MnSn2(BO3)2 (space group C2/m, monoclinic) by r2SCAN+U+rVV10 → calculated least direct gap 2.07 eV, calculated band gap with spin-orbit coupling 1.97 eV
Sr4Ni3O9 (space group P321, trigonal) by HSE06 hybrid DFT → calculated least direct gap 2.85 eV
SrCm2O4 (space group Cmcm) by HSE06 hybrid DFT → calculated least direct gap 3.69 eV, calculated band gap with spin-orbit coupling 3.16 eV
NiRhTaO6 (space group P4_2nm, tetragonal) by HSE06 hybrid DFT → calculated least direct gap 1.16 eV